RPBE//r2SCAN+rVV10 run on amorphous SiO2 slab carrying 4.1 F atoms per nm² of surface, etch step (*O)SiF3 + COF2(g) → *OCOF + SiF4(g) (COF2 breaking the last Si-O back bond; once the site has reacted with 1 HF), at the Si atom initially coordinated to three F at 1.56, 1.57 and 1.57 Å and one O at 1.61 Å, breaking the 1.61 Å bond, 1.45 nm² supercell (remark: r2SCAN+rVV10 missed its lab check on barriers; one patch of a glass that a learned potential made; one site of one small amorphous model; the surface is metastable, as it has a lower form) finished: energy barrier from the adsorbed reactants to the transition state = 1.89 eV, TS energy relative to isolated reactants = 2.02 eV, energy barrier for the back reaction from the adsorbed product complex = 2.34 eV, maximum energy increase from any state to any later state along the reaction path, counting desorption = 2.02 eV